amorphous ternary oxide containing indium and gallium in a mole ratio of 1 to 5, O atom (bonded to 1 In and 2 Ga; 3.54 Å from the defect) at interstitial H (charge +1; as a hydroxyl; nearest metals Ga at 2.4 Å, Ga at 2.5 Å, In at 2.7 Å, Ga at 2.8 Å and Ga at 3.0 Å); r²SCAN (remark: such values missed their lab check; a learned potential made the glass); ¹⁷O quadrupole coupling C_Q (eQV_zz/h) -4.36 MHz; η (EFG) 0.77